Simulation summary

* La2S10SrY9Zn2 [P4/nmm, tetragonal]: r2SCAN surface energy of the most stable facet and termination 0.52 J m-2, work function Φ for the most stable facet and termination 1.77 eV
* LiCuCdSiSe2S2 [C2]: r2SCAN+rVV10 volume per atom 21 Å³ per atom
* Ba2NNb2O5 [Pmma, orthorhombic]: r2SCAN surface energy of the most stable facet and termination 0.67 J m-2, work function Φ for the most stable facet and termination 1.09 eV
* AsGe8Sn [R-3m, rhombohedral]: r2SCAN+rVV10 bulk elastic modulus 60 GPa